First-principles data

tetragonal Sc2WO6 (P42/mnm); HSE06; net magnetization: 0.00 Bohr magnetons per atom
orthorhombic Zn10Ni3O16 (Cmce); r²SCAN+U; net magnetization: 0.01 Bohr magnetons per atom